DFT results

We ran r²SCAN on NbNiRhGa (I-4m2) and found that its Drude plasma frequency is 1.81 eV, its √⟨v_F²⟩ is 3.22 ×10⁵ m/s, its resistivity–mean free path product (ρλ) is 52.8 ×10⁻¹⁶ Ω m², its lowest plasma frequency ωp is 1.47 eV, its largest intraband plasma frequency is 2.34 eV and its ρλ product along the best axis is 33.8 ×10⁻¹⁶ Ω m².
We ran HSE on C24H36N2NiO8 (P1) and found that its theoretical Eg^dir is 5.08 eV.
We ran r²SCAN shifted to the HSE06 gap on Tm2Ge2O7 (P41212) and found that its static refractive index n(0) is 1.81, its electronic contribution to the dielectric constant is 3.29, its index of refraction n for 589 nm light is 1.84, its long-wavelength Δn is 0.019, its birefringence at a wavelength of 589 nm is 0.019 and its Abbe's number is 54.
When MgVO2 (R-3m) is calculated with r²SCAN+U shifted to the HSE06 gap, the refractive index perpendicular to the c axis at 589 nm is 2.10 and the c-axis refractive index at 589 nm is 1.96.
We ran r²SCAN on CaGa2Al4 (P42/mnm) and found that its Drude plasma frequency is 5.33 eV, its √⟨v_F²⟩ is 9.81 ×10⁵ m/s, its resistivity–mean free path product (ρλ) is 18.0 ×10⁻¹⁶ Ω m², its lowest plasma frequency ωp is 4.74 eV, its largest intraband plasma frequency is 6.34 eV and its ρλ product along the best axis is 12.5 ×10⁻¹⁶ Ω m².
We ran r²SCAN+U on PbZnCoF6 (P-31c) and found that its me* (∥ ab) is 10 mₑ and its electron m* (∥ c) is 24 mₑ.
When Sc4CoPd2Ag (R-3m) is calculated with r²SCAN, the mean atoms-in-molecules (AIM) basin volume for Sc is 11.2 Å3, the mean atoms-in-molecules (AIM) basin volume for Co is 21.5 Å3, the mean atoms-in-molecules (AIM) basin volume for Pd is 26.2 Å3 and the mean atoms-in-molecules (AIM) basin volume for Ag is 24.3 Å3.
When Sc4SnGeN (Cmcm) is calculated with r²SCAN, the formation energy from the elements is -1.17 eV/atom.